Computed values

Calculations on an O atom (bonded to 2 In, 1 Ga and 1 Zn; 2.60 Å from the defect) at interstitial H (charge +1; as a hydroxyl; nearest metals In at 2.5 Å, Zn at 2.5 Å, Zn at 2.7 Å, Zn at 2.7 Å and In at 2.7 Å) in a-InGaZnO$_{4}$ (cooling rate 270 K/ps) with r2SCAN (remark: not checked against measurements; a learned potential made the glass; without the cell's charged background, about 0.2 eV higher per unit of positive charge; with the core hole its sign may differ) yield an initial-state contribution to the O 1s binding energy shift from the average over O atoms in the defect-free film of 0.25 eV and a change in the atom's initial-state O 1s binding energy on introducing the defect of 0.27 eV.